Calculated properties

compound & space group & method & electron DOS mass [m0] & hole density-of-states effective mass [m0] & smallest vertical gap to the next band up among states near the conduction band edge [eV] & electron effective mass in the lightest direction [m0] & largest principal value of the conduction-band effective mass tensor [m0] & energy of the lowest opposite-spin conduction state above the conduction band minimum [eV] \\
\hline
BeZnO$_2$ & Pmc2$_1$, #26 & r²SCAN & 0.38 & 2.38 & 3.62 & 0.37 & 0.41 & 0.00 \\